Calculated properties

1. elemental gallium-I, neutral Ga interstitial (Ga$_{\mathrm{i}}$), 32-atom cell, μ$_i$ = μ$_i$(pure element): MS2 (remark: doubtful: it includes the strain energy of another functional's geometry) energy of formation 0.47 eV
2. ordered Zr$_{0.25}$Ti$_{1.75}$N (space group Amm2), neutral vacant Ti site (VTi) (site 3 of 4), 24-atom cell, μ$_i$ = μ$_i$(pure element): GGA-PBE energy of formation 3.71 eV
3. SrNaP (space group P-62m), (10-10)-oriented surface, 6.7-Å-thick slab: GGA-PBE specific surface energy 0.70 J m-2
4. α-plumbic oxide (space group Pbcn), (100)-oriented surface, 5.1-Å-thick slab: GGA-PBEsol nearest-neighbor distance averaged over all atoms 2.054 Å, separation of the film's two opposite outermost atomic planes 4.697 Å, minimum interatomic distance 2.038 Å
5. corundum divanadium trioxide (space group R-3c), (0001)-oriented surface, 7.1-Å-thick slab: GGA-PBEsol (remark: doubtful) net magnetization 0.66 Bohr magnetons per atom
6. Mo$_4$S$_5$SeTe$_2$ (space group Cm): PBE0@PBE calculated lowest direct band-gap energy E$_{dir}$ 2.110 eV
7. BeCo (space group Pm-3m): r²SCAN electronic DOS in a window of about ±0.4 eV centered on the Fermi energy 0.875 states/eV per atom, spin polarization P close to the Fermi level -59.76 %, largest single-site spin moment (m$_{max}$) 0.525 μ_B
8. Bi$_2$Te$_2$Se, nanosheet: HSE VBM depth below vacuum 5.92 eV